With DFT (PBE), we obtain for the (1 1 0) surface of antifluorite Rb2Se (Fm-3m) (23.0-Å-thick slab) an electron affinity of 1.84 eV. With DFT (r2SCAN), we obtain for the (10-10) surface of Rb2LiRhCl6 (P-3m1) (17.9-Å-thick slab) an electron affinity of 3.49 eV. With r2SCAN+rVV10, we obtain for the (0 1 0) surface of GeSiN2O (Cm) (4.5-Å-thick slab) an electron affinity of 5.34 eV. Calculations on antimony replacing cadmium (SbCd) in a sheet of CdCl2 (8.33% Sb-doped) with DFT (r2SCAN) yield an electron affinity of 3.84 eV. Calculations on the (11-20) surface of alpha-LiGaO2 (R-3m) (5.8-Å-thick slab) with DFT-LDA yield an electron affinity of 3.66 eV. With DFT (r2SCAN), we obtain for the (11-20) surface of InAlPSb (P3m1) (8.6-Å-thick slab) an electron affinity of 3.83 eV. Calculations on the (11-20) surface of Ga5As4Sb (R3m) (4.1 Å film) with AM05 yield an electron affinity of 3.53 eV. With revPBE, we obtain for the (0 1 0) surface of Cs2AgCuO2 (C2/m) (11.8-Å-thick slab) an electron affinity of 0.79 eV. Calculations on the (0001) surface of rh-In2O3 (9.7-Å-thick slab) with DFT (PBE) yield an electron affinity of 5.05 eV. When In2O3 (Ia-3) is measured, the electron affinity is 4.5 eV. With rev-vdW-DF2, we obtain for a freestanding sheet of SnGeSe2 (Pmc21) (3-layer) (remark: doubtful) an electron affinity of 4.47 eV. Calculations on a freestanding sheet of rhombohedral MoS2 (3-layer) with r2SCAN+rVV10 (remark: doubtful) yield an electron affinity of 4.44 eV. Measurements on MoS2 (P63/mmc) find an electron affinity of 4 eV. Calculations on the (0 1 0) surface of Cd2SiO4 (Pbam) (4.9-Å-thick slab) with DFT (r2SCAN) yield an electron affinity of 4.07 eV. With DFT (PBEsol), we obtain for a (0001) slab of SiO2 (ca. 9 Å thick) an electron affinity of 4.65 eV. With DFT (r2SCAN), we obtain for the (0 1 0) surface of Mg3ZnCd2Te6 (Cm) (13.6-Å-thick slab) an electron affinity of 3.51 eV. With DFT-LDA, we obtain for the (010) surface of CdZn2SSe2 (Cm) (6.1 Å film) an electron affinity of 4.29 eV. With AM05, we obtain for a freestanding sheet of GeSb2STe3 (R3m) (1-layer) (remark: doubtful) an electron affinity of 4.19 eV. With DFT (PBEsol), we obtain for a (110) film of ZnSe (about 12 Å thick, with S for the outermost Se) an electron affinity of 4.04 eV. With DFT-LDA, we obtain for the (11-20) surface of Hg3Zn2SeTe4 (R3m) (6.6-Å-thick slab) an electron affinity of 4.04 eV. Calculations on the (110) surface of Sc2GaAlN4 (P4/mmm) (10.8 Å film) with SCAN yield an electron affinity of 3.17 eV. Calculations on a freestanding sheet of Sb2Se2Te (R3m) (2-layer) with DFT-LDA (remark: doubtful) yield an electron affinity of 5.35 eV. With PBEsol+D3(BJ), we obtain for the (0 1 0) surface of Ga3As2Sb (Imm2) (12.3-Å-thick slab) an electron affinity of 3.94 eV. Calculations on the (010) surface of InSc2N3 (Immm) (9.1 Å film) with DFT (PBEsol) yield an electron affinity of 2.98 eV. With DFT (r2SCAN), we obtain for the (11-20) surface of InGaZnO4 (R3m) (5.0-Å-thick slab) (remark: doubtful: the cell's symmetry or starting geometry may have kept it from a lower structure) an electron affinity of 4.38 eV. Calculations on the (110) surface of Ti2N2O (Cmc21) (20.8 Å film) with DFT (PBE) (remark: doubtful: the cells may differ in a second way, such as a distortion that only some of them made, so their differences needn't come from the stated change) yield an electron affinity of 2.91 eV. Calculations on the (110) surface of MgO (Fm-3m) (7.4 Å film) with RPBE+D3 yield an electron affinity of 2.53 eV. Experimentally, MgO (Fm-3m) has an electron affinity of 0.85 eV. With DFT-LDA, we obtain for a freestanding sheet of Sb2SeTe2 (Pm) (2-layer) (remark: doubtful) an electron affinity of 4.90 eV. With hybrid DFT (HSE06), we obtain for the (11-20) surface of GaAlNP (P3m1) (8.6-Å-thick slab) an electron affinity of 3.23 eV. With hybrid DFT (HSE06), we obtain for a (11-20) slab of MgSe (thickness ~8 Å, Te replacing the outermost Se atoms) an electron affinity of 3.07 eV. With DFT (PBEsol), we obtain for the (0 1 0) surface of In2Ga3P2As3 (Imm2) (4.1-Å-thick slab) an electron affinity of 3.85 eV. With r2SCAN+rVV10, we obtain for the (11-20) surface of ferroelectric LiTaO3 (5.2-Å-thick slab) an electron affinity of 2.16 eV. With PBE+D3(BJ), we obtain for a freestanding sheet of beta-HfNI (3-layer) an electron affinity of 4.01 eV. Calculations on the (11-20) surface of InAlNSb (P3m1) (5.8 Å film) with DFT (r2SCAN) yield an electron affinity of 4.76 eV.